First-principles data

orthorhombic Ga2PdLaGe (space group No. 44) by SevenNet-0 (machine-learned potential) => frequency of the highest optical mode at Γ in the computed cell 206.4 cm^-1
orthorhombic RhCoLa2Sr2 (space group No. 38), superlattice with 1/1 periodicity by SevenNet-l3i5 (machine-learned potential) => frequency of the highest optical mode at Γ in the computed cell 116.8 cm^-1
orthorhombic YS2 (space group No. 71) by MACE-MPA-0 (machine-learned potential) => frequency of the highest optical mode at Γ in the computed cell 457.2 cm^-1
orthorhombic ordered TiPdSi0.5Ge0.5 (space group No. 31) by SevenNet-l3i5 (machine-learned potential) => frequency of the highest optical mode at Γ in the computed cell 352.1 cm^-1